crystal, system, functional, remark, thermodynamic charge-state transition energy (0/-1) measured from the valence band top of 4H-SiC [eV], thermodynamic charge-state transition energy (-1/-2) measured from the valence band top of 4H-SiC [eV]
Si on C's site near the interface of SiO2 on 4H-SiC(1-100), "0.2 Å into the amorphous SiO2 from interface 2, at a site bonded to 1 O + 3 Si", TASK, one site in one model; one charge is only metastable; the same calculation in HSE06 missed its lab check, 3.32, 3.66